Computed values

Crystal  Symmetry  Functional  Hull distance [meV/atom]  Density [g/cm3]  Heat of formation with spin-orbit effects included [eV atom⁻¹]
Fr₂NaBiBr₆  Fm-3m, no. 225  r2SCAN+rVV10  1  5.23  -1.507